| crystal | system | method | remark | isotropic component of the ¹⁷O hyperfine tensor [MHz] | principal ¹⁷O hyperfine coupling constant of smallest magnitude [MHz] | ¹⁷O HFC tensor principal value of intermediate magnitude [MHz] | largest-magnitude ¹⁷O A-tensor principal component [MHz] |
|---|---|---|---|---|---|---|---|
| amorphous indium gallium zinc oxide with an atomic ratio of In:Ga:Zn = 1:3:6 | O atom (neighbours Ga at 1.88 Å (which has 3 O), Zn at 2.07 Å (4 O), Zn at 2.08 Å (4 O), In at 2.20 Å (5 O); 2.66 Å from the defect) at an O vacancy (charge +1; the missing O was bonded to 1 In, 1 Ga and 2 Zn; nearest metals Ga at 1.8 Å, In at 2.0 Å, Zn at 2.1 Å, Zn at 2.1 Å and Zn at 3.5 Å) | LAK on r2SCAN geometries | not checked against measurements; a learned potential made the glass; this form is never the stable one in HSE06 | -74.4 | -63.5 | -63.7 | -96.1 |
| non-crystalline In-Zn oxide of metal composition In:Zn = 1:5 | O atom (neighbours Zn at 1.92 Å (which has 3 O), Zn at 1.95 Å (4 O), Zn at 1.97 Å (4 O), Zn at 2.11 Å (4 O); 3.3 Å from the defect) at an O vacancy holding one H (charge 0; as H on metal; the missing O was bonded to 2 In and 1 Zn; nearest metals In at 2.3 Å, Zn at 2.5 Å, Zn at 2.6 Å, In at 2.7 Å and In at 2.8 Å) | DFT-r2SCAN | not checked against measurements; a learned potential made the glass; the structure isn't a minimum in HSE06; this form is never the stable one in HSE06 | -27.6 | -18.0 | -18.1 | -46.8 |
| amorphous indium gallium zinc oxide with an atomic ratio of In:Ga:Zn = 3:1:2 | O atom (neighbours Ga at 1.91 Å (which has 4 O), Zn at 2.05 Å (4 O), Zn at 2.09 Å (4 O), In at 2.22 Å (4 O); 3.13 Å from the defect) at an O vacancy (charge +1; the missing O was bonded to 2 In and 1 Ga; nearest metals Ga at 1.7 Å, In at 2.1 Å, In at 2.4 Å, Ga at 3.4 Å and Zn at 3.5 Å) | DFT-r2SCAN | not checked against measurements; a learned potential made the glass; this form is never the stable one in HSE06 | -48.9 | -40.6 | -40.8 | -65.2 |
| amorphous In-Zn oxide (In:Zn = 1:2) | O atom (neighbours Zn at 1.96 Å (which has 4 O), In at 2.13 Å (5 O), Zn at 2.18 Å (5 O), In at 2.20 Å (5 O); 2.79 Å from the defect) at an O vacancy (charge +1; the missing O was bonded to 3 In and 2 Zn; nearest metals Zn at 1.8 Å, In at 2.2 Å, In at 2.4 Å, Zn at 2.5 Å and In at 2.7 Å) | LAK on r2SCAN geometries | not checked against measurements; a learned potential made the glass; it may ionize in a larger cell; this form is never the stable one in HSE06 | -43.8 | -37.2 | -37.3 | -56.8 |
| amorphous In-Ga-Zn oxide (In:Ga:Zn = 1:2:1) | O atom (neighbours Ga at 1.92 Å (which has 5 O), Zn at 1.94 Å (5 O), In at 2.28 Å (5 O), In at 2.29 Å (5 O); 2.97 Å from the defect) at an O vacancy (charge +1; the missing O was bonded to 3 In; nearest metals In at 2.0 Å, In at 2.2 Å, In at 2.8 Å, Ga at 3.3 Å and Ga at 3.9 Å) | HSE06 on r2SCAN geometries | not checked against measurements; a learned potential made the glass; this form is never the stable one in HSE06 | -93.0 | -76.0 | -77.0 | -125 |
| amorphous Ga-Zn oxide (Ga:Zn = 2:1) | O atom (neighbours Ga at 1.82 Å (which has 3 O), Ga at 1.88 Å (4 O), Zn at 2.01 Å (4 O); 1.62 Å from the defect) at an O vacancy (charge +1; the missing O was bonded to 3 Ga; nearest metals Ga at 1.5 Å, Ga at 2.2 Å, Ga at 2.6 Å, Zn at 3.3 Å and Ga at 3.3 Å) | LAK on r2SCAN geometries | not checked against measurements; a learned potential made the glass; this form is never the stable one in HSE06 | -51.5 | -41.6 | -42.1 | -70.9 |
| amorphous indium gallium zinc oxide with an atomic ratio of In:Ga:Zn = 3:2:1 | O atom (neighbours In at 2.06 Å (which has 6 O), In at 2.07 Å (4 O), In at 2.21 Å (6 O); 3.05 Å from the defect) at an O vacancy holding one H (charge 0; as H on metal; the missing O was bonded to 2 In, 1 Ga and 1 Zn; nearest metals Ga at 1.9 Å, In at 2.4 Å, Zn at 2.5 Å, In at 2.6 Å and In at 3.6 Å) | HSE06 on r2SCAN geometries | not checked against measurements; a learned potential made the glass; it may ionize in a larger cell; this form is never the stable one in HSE06 | -45.9 | -30.5 | -30.9 | -76.1 |
| non-crystalline Ga-Zn oxide of metal composition Ga:Zn = 1:1 | O atom (neighbours Ga at 1.84 Å (which has 4 O), Zn at 1.90 Å (3 O), Zn at 1.93 Å (4 O); 2.9 Å from the defect) at an O vacancy (charge +1; the missing O was bonded to 1 Ga and 2 Zn; nearest metals Ga at 1.6 Å, Zn at 1.9 Å, Zn at 1.9 Å, Zn at 3.4 Å and Zn at 3.5 Å) | LAK on r2SCAN geometries | not checked against measurements; a learned potential made the glass; this form is never the stable one in HSE06 | -51.2 | -45.1 | -45.2 | -63.2 |
| amorphous InGaZnO4 (a-InGaZnO4) | O atom (neighbours Zn at 1.92 Å (which has 4 O), Zn at 2.05 Å (5 O), In at 2.10 Å (4 O), In at 2.36 Å (6 O); 2.94 Å from the defect) at an O vacancy (charge +1; the missing O was bonded to 2 In, 1 Ga and 1 Zn; nearest metals Zn at 2.2 Å, In at 2.2 Å, In at 2.4 Å, Ga at 2.8 Å and Zn at 3.2 Å) | LAK on r2SCAN geometries | not checked against measurements; a learned potential made the glass; it may ionize in a larger cell; this form is never the stable one in HSE06 | -61.8 | -50.5 | -51.0 | -83.9 |
| amorphous In-Zn oxide (In:Zn = 1:1) | O atom (neighbours Zn at 1.96 Å (which has 4 O), Zn at 2.08 Å (4 O), In at 2.19 Å (6 O), In at 2.30 Å (4 O); 3.78 Å from the defect) at an O vacancy (charge +1; the missing O was bonded to 1 In and 2 Zn; nearest metals Zn at 1.8 Å, In at 2.0 Å, Zn at 2.3 Å, Zn at 3.4 Å and Zn at 3.5 Å) | HSE06 on r2SCAN geometries | not checked against measurements; a learned potential made the glass; this form is never the stable one in HSE06 | -31.8 | -21.4 | -21.6 | -52.2 |
| amorphous In-Ga oxide (In:Ga = 1:2) | O atom (neighbours Ga at 1.89 Å (which has 4 O), Ga at 1.90 Å (5 O), In at 2.11 Å (5 O); 2.44 Å from the defect) at interstitial H (charge 0; as H on metal; nearest metals Ga at 2.1 Å, Ga at 2.5 Å, In at 2.5 Å, Ga at 2.6 Å and Ga at 3.1 Å) | DFT-r2SCAN | a learned potential made the glass; this form is never the stable one in HSE06 | -22.8 | -10.3 | -10.9 | -47.3 |
| amorphous Ga2O3 (a-Ga2O3) | O atom (neighbours Ga at 1.83 Å (which has 3 O), Ga at 1.89 Å (3 O), Ga at 2.01 Å (6 O); 2.16 Å from the defect) at an O vacancy holding one H (charge 0; as H on metal; the missing O was bonded to 3 Ga; nearest metals Ga at 1.4 Å, Ga at 1.8 Å, Ga at 2.6 Å, Ga at 3.4 Å and Ga at 3.5 Å) | HSE06 on r2SCAN geometries | not checked against measurements; a learned potential made the glass; this form is never the stable one in HSE06 | -42.2 | -28.7 | -29.1 | -68.8 |
| amorphous indium gallium zinc oxide with an atomic ratio of In:Ga:Zn = 1:1:2 | O atom (neighbours Zn at 1.96 Å (which has 4 O), Zn at 1.97 Å (4 O), Zn at 2.00 Å (5 O), Zn at 2.03 Å (5 O); 2.54 Å from the defect) at interstitial H (charge 0; as H on metal; nearest metals Zn at 1.8 Å, Zn at 2.4 Å, Zn at 2.4 Å, Zn at 2.7 Å and Zn at 3.1 Å) | LAK on r2SCAN geometries | a learned potential made the glass; this form is never the stable one in HSE06 | -33.0 | -19.5 | -19.8 | -59.8 |
| non-crystalline In-Ga oxide of metal composition In:Ga = 1:5 | O atom (neighbours Ga at 1.87 Å (which has 3 O), Ga at 1.88 Å (5 O), Ga at 1.94 Å (5 O); 3.18 Å from the defect) at an O vacancy (charge +1; the missing O was bonded to 1 In and 3 Ga; nearest metals Ga at 1.9 Å, Ga at 2.2 Å, Ga at 2.3 Å, In at 2.5 Å and Ga at 3.4 Å) | HSE06 on r2SCAN geometries | not checked against measurements; a learned potential made the glass; this form is never the stable one in HSE06 | -81.4 | -73.2 | -73.6 | -97.4 |
| amorphous indium gallium zinc oxide with an atomic ratio of In:Ga:Zn = 1:3:2 | O atom (neighbours Ga at 1.80 Å (which has 3 O), Zn at 1.92 Å (4 O), Ga at 1.95 Å (5 O); 2.48 Å from the defect) at an O vacancy (charge +1; the missing O was bonded to 2 In, 1 Ga and 1 Zn; nearest metals In at 1.7 Å, Ga at 1.8 Å, Zn at 2.6 Å, In at 2.6 Å and Ga at 3.7 Å) | DFT-r2SCAN | not checked against measurements; a learned potential made the glass; this form is never the stable one in HSE06 | -20.3 | -7.0 | -7.4 | -46.4 |
| amorphous In-Ga-Zn oxide (In:Ga:Zn = 2:3:1) | O atom (neighbours Ga at 1.84 Å (which has 3 O), Ga at 1.87 Å (5 O), In at 2.10 Å (6 O); 3.12 Å from the defect) at an O vacancy (charge +1; the missing O was bonded to 1 In and 2 Ga; nearest metals Ga at 1.8 Å, Ga at 2.0 Å, In at 2.3 Å, Ga at 3.4 Å and Zn at 3.6 Å) | LAK on r2SCAN geometries | not checked against measurements; a learned potential made the glass; this form is never the stable one in HSE06 | -47.7 | -39.5 | -39.8 | -63.9 |
| amorphous indium gallium zinc oxide with an atomic ratio of In:Ga:Zn = 1:4:1 | O atom (neighbours Ga at 1.78 Å (which has 3 O), Zn at 1.90 Å (4 O), In at 2.24 Å (6 O); 3.06 Å from the defect) at an O vacancy (charge +1; the missing O was bonded to 1 In, 1 Ga and 1 Zn; nearest metals Ga at 1.7 Å, In at 2.0 Å, Zn at 2.5 Å, Ga at 3.2 Å and Ga at 3.5 Å) | LAK on r2SCAN geometries | not checked against measurements; a learned potential made the glass; this form is never the stable one in HSE06 | -26.8 | -11.4 | -12.5 | -56.4 |
| amorphous In-Zn oxide (In:Zn = 5:1) | O atom (neighbours Zn at 2.02 Å (which has 5 O), In at 2.13 Å (5 O), In at 2.17 Å (6 O), In at 2.18 Å (6 O); 2.68 Å from the defect) at interstitial H (charge 0; as H on metal; nearest metals In at 2.0 Å, In at 2.1 Å, Zn at 3.1 Å, In at 3.2 Å and In at 3.5 Å) | LAK on r2SCAN geometries | a learned potential made the glass; the structure isn't a minimum in HSE06; this form is never the stable one in HSE06 | -13.1 | -3.4 | -3.6 | -32.3 |
| amorphous indium gallium zinc oxide with an atomic ratio of In:Ga:Zn = 4:2:3 | O atom (neighbours Ga at 1.80 Å (which has 3 O), Zn at 1.97 Å (4 O), In at 2.05 Å (5 O); 2.92 Å from the defect) at an O vacancy (charge +1; the missing O was bonded to 1 In, 1 Ga and 2 Zn; nearest metals Ga at 1.7 Å, Zn at 2.1 Å, Zn at 2.2 Å, In at 2.4 Å and Zn at 3.5 Å) | LAK on r2SCAN geometries | not checked against measurements; a learned potential made the glass; this form is never the stable one in HSE06 | -45.4 | -35.6 | -36.1 | -64.5 |
| amorphous indium gallium zinc oxide with an atomic ratio of In:Ga:Zn = 2:1:1 | O atom (neighbours Zn at 1.99 Å (which has 4 O), In at 2.16 Å (6 O), In at 2.19 Å (5 O), Ga at 2.21 Å (5 O); 3.92 Å from the defect) at an O vacancy holding one H (charge 0; as H on metal; the missing O was bonded to 3 In and 1 Zn; nearest metals In at 1.8 Å, Zn at 2.1 Å, In at 2.2 Å, In at 2.4 Å and Ga at 3.3 Å) | LAK on r2SCAN geometries | not checked against measurements; a learned potential made the glass; it may ionize in a larger cell; this form is never the stable one in HSE06 | -80.0 | -64.0 | -65.0 | -110 |
| amorphous In-Ga-Zn oxide (In:Ga:Zn = 4:1:1) | O atom (neighbours Ga at 1.85 Å (which has 3 O), Zn at 2.04 Å (4 O), Ga at 2.09 Å (5 O), In at 2.21 Å (5 O); 2.8 Å from the defect) at an O vacancy (charge +1; the missing O was bonded to 1 In, 1 Ga and 2 Zn; nearest metals Ga at 1.7 Å, Zn at 2.3 Å, In at 2.4 Å, Zn at 2.5 Å and Zn at 3.3 Å) | HSE06 on r2SCAN geometries | not checked against measurements; a learned potential made the glass; it may ionize in a larger cell; this form is never the stable one in HSE06 | -46.7 | -37.4 | -37.7 | -65.2 |
| non-crystalline Ga-Zn oxide of metal composition Ga:Zn = 5:1 | O atom (neighbours Ga at 1.84 Å (which has 4 O), Ga at 1.86 Å (4 O), Zn at 2.00 Å (4 O); H at 2.29 Å; 2.3 Å from the defect) at interstitial H (charge 0; as H on metal; nearest metals Zn at 1.9 Å, Ga at 2.2 Å, Ga at 2.8 Å, Ga at 2.9 Å and Ga at 3.0 Å) | DFT-r2SCAN | a learned potential made the glass; this form is never the stable one in HSE06 | -54.9 | -39.9 | -40.1 | -84.8 |
| amorphous indium gallium zinc oxide with an atomic ratio of In:Ga:Zn = 10:1:1 | O atom (neighbours Ga at 1.91 Å (which has 3 O), Zn at 2.00 Å (5 O), In at 2.17 Å (5 O), In at 2.33 Å (5 O); 3.26 Å from the defect) at an O vacancy (charge +1; the missing O was bonded to 2 In and 1 Ga; nearest metals Ga at 2.0 Å, In at 2.3 Å, In at 2.7 Å, Zn at 3.6 Å and Ga at 3.8 Å) | LAK on r2SCAN geometries | not checked against measurements; a learned potential made the glass; this form is never the stable one in HSE06 | -46.9 | -40.8 | -41.1 | -58.7 |
| amorphous indium gallium zinc oxide with an atomic ratio of In:Ga:Zn = 5:1:3 | O atom (neighbours Zn at 1.87 Å (which has 3 O), Zn at 2.01 Å (4 O), In at 2.16 Å (5 O), In at 2.34 Å (6 O); 3.56 Å from the defect) at an O vacancy (charge +1; the missing O was bonded to 2 In, 1 Ga and 1 Zn; nearest metals Ga at 1.8 Å, Zn at 2.0 Å, In at 2.5 Å, In at 3.0 Å and Ga at 3.5 Å) | LAK on r2SCAN geometries | not checked against measurements; a learned potential made the glass; this form is never the stable one in HSE06 | -25.9 | -14.5 | -15.0 | -48.3 |